Simulation summary

| compound | symmetry | system | theory | Seebeck coefficient at 900 K (doping 1e+18 per cm³) [μV/K] | Seebeck coefficient at 900 K (doping 1e+19 per cm³) [μV/K] | Seebeck coefficient at 900 K (doping 1e+20 per cm³) [μV/K] | Seebeck coefficient at 900 K (doping 1e+21 per cm³) [μV/K] |
|---|---|---|---|---|---|---|---|
| ZnGe(PO4)2 | C2/m | holes | HSE06 + SOC | 717 | 519 | 323 | 146 |